* Mo8Si15As [P4mm], As in dilute solid solution: LDA dissolution energy of the dopant 0.19 eV, dopant solution energy at the solubility limit 0.54 eV, change in supercell volume induced by a single dopant atom 2.5 Å3
* Zr7ReB16 [P6/mmm], Re in dilute solid solution: r²SCAN dissolution energy of the dopant 0.91 eV, dopant solution energy at the solubility limit 2.29 eV, change in supercell volume induced by a single dopant atom -6.5 Å3, solute-vacancy binding energy 1.13 eV
* Zr7MoB16 [P6/mmm], dilute Mo solute: r²SCAN dissolution energy of the dopant -0.64 eV, dopant solution energy at the solubility limit 0.70 eV, change in supercell volume induced by a single dopant atom -5.4 Å3, solute-vacancy binding energy 0.84 eV
* Cu24Ge7Sb [Imm2], Sb in dilute solid solution: r²SCAN dissolution energy of the dopant 0.52 eV, dopant solution energy at the solubility limit 0.52 eV, change in supercell volume induced by a single dopant atom 8.3 Å3, solute-vacancy binding energy 0.23 eV
* Y7Ga16Pb [P6/mmm], Pb in dilute solid solution: r²SCAN dissolution energy of the dopant 0.48 eV, dopant solution energy at the solubility limit 0.88 eV, change in supercell volume induced by a single dopant atom 12.5 Å3, solute-vacancy binding energy 1.09 eV
* Mo8GeSi15 [P4mm], Ge in dilute solid solution: r²SCAN dissolution energy of the dopant 0.15 eV, dopant solution energy at the solubility limit 0.23 eV, change in supercell volume induced by a single dopant atom 2.5 Å3
* Ta48MnSi15 [P1], Mn in dilute solid solution: r²SCAN (remark: with the Mn on Ta) dissolution energy of the dopant 0.72 eV, dopant solution energy at the solubility limit 0.89 eV, change in supercell volume induced by a single dopant atom -3.1 Å3, solute-vacancy binding energy 0.38 eV
* YHf15Ge16 [Cm], dilute Y solute: r²SCAN dissolution energy of the dopant -1.53 eV, dopant solution energy at the solubility limit 0.45 eV, change in supercell volume induced by a single dopant atom 7.8 Å3, solute-vacancy binding energy -0.06 eV